Simulation summary

* BaTiTeO6 [P312]: r²SCAN mean Ba Bader volume 25.8 Å^3, mean Ti Bader volume 6.9 Å^3, mean Te Bader volume 8.6 Å^3, mean O Bader volume 15.8 Å^3
* Y2MnPt3Si4 [P-4m2]: r²SCAN mean Y Bader volume 14.8 Å^3, mean Mn Bader volume 12.8 Å^3, mean Pt Bader volume 25.1 Å^3, mean Si Bader volume 13.3 Å^3
* K₈BaSe₆ [I4̄2m, #121]: r²SCAN+rVV10 mean K Bader volume 21.5 Å^3, mean Ba Bader volume 32.5 Å^3, mean Se Bader volume 44.1 Å^3
* Cs₃CoO₄ [Pnma, #62]: r²SCAN+U mean Cs Bader volume 33.2 Å^3, mean Co Bader volume 8.7 Å^3, mean O Bader volume 17.4 Å^3
* Zr6IrN4 [Cmcm]: r²SCAN mean Zr Bader volume 13.0 Å^3, mean Ir Bader volume 27.8 Å^3, mean N Bader volume 12.9 Å^3
* BaLaMnO₄ [Pnma, #62]: r²SCAN+U mean Ba Bader volume 22.8 Å^3, mean La Bader volume 17.2 Å^3, mean Mn Bader volume 9.3 Å^3, mean O Bader volume 13.4 Å^3
* Cu(CO)(HSO4) [P21/c]: r²SCAN+rVV10 mean Cu Bader volume 14.3 Å^3, mean H Bader volume 1.4 Å^3, mean C Bader volume 11.7 Å^3, mean S Bader volume 3.5 Å^3, mean O Bader volume 16.2 Å^3
* Ca₈NiCu₂ [C2/m, #12]: r²SCAN+rVV10 mean Ca Bader volume 25.9 Å^3, mean Ni Bader volume 54.5 Å^3, mean Cu Bader volume 43.2 Å^3
* Hf₂TiNi₂Pd₂As₄ [Pm, #6]: r²SCAN mean Hf Bader volume 13.4 Å^3, mean Ti Bader volume 10.6 Å^3, mean Ni Bader volume 13.0 Å^3, mean Pd Bader volume 17.8 Å^3, mean As Bader volume 20.4 Å^3
* Sr₃Pd₇Ag₂ [R3̄m, #166]: r²SCAN mean Sr Bader volume 18.1 Å^3, mean Pd Bader volume 20.9 Å^3, mean Ag Bader volume 18.9 Å^3
* MnCu₃Au₂ [Fddd, #70]: r²SCAN mean Mn Bader volume 10.8 Å^3, mean Cu Bader volume 12.0 Å^3, mean Au Bader volume 19.1 Å^3
* Sc₂Zr₂Zn [I4/mmm, #139]: r²SCAN mean Sc Bader volume 13.7 Å^3, mean Zr Bader volume 27.4 Å^3, mean Zn Bader volume 25.7 Å^3